Within DFT (PBEsol), Ba2OsBiO6 [No. 148] (remark: doubtful: the gap is so narrow that the bands may be inverted) is found to have an average electron effective mass of 0.51 mₑ.

Within r2SCAN meta-GGA, BI3 [No. 176] (pressurized to 4 GPa) (remark: doubtful) is found to have a hole effective mass (harmonic mean over directions) of 0.649 mₑ.

Within r2SCAN meta-GGA, Cr4Cu2CN [No. 25] (-0.75% [001] uniaxial strain) (remark: doubtful) is found to have a magnetization M of 0.08 μB/atom.

Within PET-MAD-S 1.6+D3(BJ) (machine-learned potential), Na4ZnP2 [No. 166] is found to have a bulk modulus B_0 of 27 GPa.

Within LAK, NaBiTi2O6 [C2/m] (remark: doubtful: it includes the strain energy of another functional's geometry) is found to have an energy difference ΔE with respect to the C2/c phase of 16.13 meV/atom.

Within r2SCAN meta-GGA, YTa4Mn5 [No. 123] (at the lattice parameters of YHf4Mn5) is found to have a density of electronic states g(E) within roughly 0.2 eV on either side of the Fermi level of 0.674 states/eV per atom, a spin polarization near the Fermi level of -16.34 % and a largest on-site spin moment of 3.003 μ_B.

Mo2VReS8 [No. 44] (biaxial ε_∥ = -1.2%, (010) plane) was studied in PET-OMat-S+D3(BJ) (machine-learned potential), where its E_strain equals 3.871 meV/atom and its average of the two in-plane principal stresses (tension taken as positive) equals -3.096 GPa.

Fe6Ga2N [No. 123] was studied in DFT (PBEsol), where its E_form equals -0.22 eV atom⁻¹.

Cu2ScAlO4 [No. 166] was studied in DFT (PBEsol), where its average electron effective mass equals 0.65 mₑ.

Within TPSS, C20H16 [No. 2] (pressurized to 4.5 GPa) (remark: doubtful) is found to have a hole effective mass (harmonic mean over directions) of 2.236 mₑ.

Lu3S4 [No. 12] was studied in DFT (PBEsol), where its E_form equals -2.06 eV atom⁻¹.

Within r2SCAN meta-GGA, NbPd2 [No. 71] (pressurized to 9 GPa) is found to have a density of electronic states g(E) within roughly 0.2 eV on either side of the Fermi level of 0.564 states/eV per atom and an avg. Fermi velocity v_F of 6.005 10⁵ m/s.

TiNbRu2Co2 [Imm2] (+0.75% biaxial strain in the (010) plane) was studied in HSE12s, where its computed band gap E_g equals 0.00 eV.

Within HSE06 hybrid DFT, B20 CrGe [P213] (-1.5% uniaxial strain along [111]) is found to have a magnetization M of 1.00 μB/atom.

NbW4Mo2 [No. 8] ((001) in-plane biaxial strain of +3%, no out-of-plane cell relaxation) was studied in r2SCAN meta-GGA, where its mean NN distance equals 2.754 angstrom, its shortest bond length from W to its first coordination sphere equals 2.754 angstrom and its longest center-to-vertex distance in the W coordination polyhedron equals 3.324 angstrom.

Within DFT (PBEsol), CsSnH [No. 11] is found to have a computed band gap E_g of 0.52 eV.

Within GW (G₀W₀@HSE06), Cs2AlGaC4O12 [P-1] is found to have a computed E_g (direct) of 7.515 eV.

Within DFT (PBEsol), TaCrIr6 [No. 123] is found to have a density ρ of 20.38 g/cm^3, a mean NN distance of 2.679 angstrom, a cell parameter a of 5.434 angstrom, a lattice constant c of 3.826 angstrom and an average distance from the Ta site to its 12 nearest neighbors of 2.734 angstrom.

Within DFT (PBEsol), Gd2CoAl4Ge2 [No. 139] is found to have an average volume per atom of 18.2 Å³ per atom.

BaCaCdP2 [No. 36] was studied in r2SCAN meta-GGA, where its average electron effective mass equals 0.38 mₑ.

Within r2SCAN meta-GGA, Rh6CuNiGa8 [No. 139] is found to have a computed band gap E_g of 0.00 eV.

Within r2SCAN meta-GGA, YbFe2Ge2 [No. 139] ((110)-layered antiferromagnetic order) (remark: doubtful) is found to have a density of electronic states g(E) within roughly 0.4 eV on either side of the Fermi level of 2.664 states/eV per atom and a largest on-site spin moment of 2.632 μ_B.

AgZn2AlTe4 [I-42m] was studied in DFT-LDA, where its computed E_g (direct) equals 1.148 eV.

Within HSE06 hybrid DFT, ordered BeZnS0.5Te1.5 [No. 25] (pressurized to 1 GPa) is found to have a cell parameter a of 3.991 angstrom, a lattice constant b of 4.020 angstrom, a lattice constant c of 11.39 angstrom, a density ρ of 5.122 g/cm^3, a mean NN distance of 2.417 angstrom and a shortest bond length from Te to its first coordination sphere of 2.429 angstrom.